Simulation summary

Crystal, System, Method, Remark, Energy of reaction between the separated reactants and the separated products [eV], "ΔE_rxn (separated reactants → adsorbed products, before desorption) [eV]", Desorption energy of the gaseous reaction product [eV]
amorphous SiO2 with 4.1 Si-CH3 per nm², "etch step (*O)3Si(CH3) + HF(g) → (*O)3SiF + CH4(g) (HF replacing CH3), initial first coordination shell of one Si: O at 1.62, 1.64, 1.67 Å and C at 1.85 Å, in-plane cell area 1.45 nm²", ωB97M-V//r²SCAN+rVV10, not checked against measurements; may include the release of crowding strain; one patch of a glass that a learned potential made; one site of one small amorphous model, -1.64, -1.84, 0.21